Formula, Space group, System, Functional, Formation energy [eV]
Sc2ZnSnN4, No. 6, "neutral vacancy on the nitrogen sublattice (V_N) (next to 3 Sc and 1 Sn), 32-atom supercell, elemental reference states", r²SCAN, 2.98